First-principles data

the reaction O2* → 2 O* on Ru(0001) precovered with 5.9 C2H5 per nm², 1.02 nm² cell by optB88-vdW//rev-vdW-DF2 (remark: the same calculation in rev-vdW-DF2 missed its lab check on clean surfaces' barriers; an adsorbed state may be short-lived; no saddle was found on the path) → barrier along the proposed path, relative to the adsorbed reactant 0.01 eV
MoBr* → Mo* + Br* on Mo(321) by RPBE//rev-vdW-DF2 (remark: no saddle, as the path falls straight to the products) → barrier along the proposed path, relative to the adsorbed reactant 0.10 eV